First-principles data

Compound, Symmetry, Method, Remark, Result
TiZr2Si2, P4/mbm, DFT (PBEsol), without LO-TO splitting, highest zone-center phonon frequency 429 cm-1
TaV2CN2, Cm, HSE06 hybrid DFT, -, theoretical band gap 0.00 eV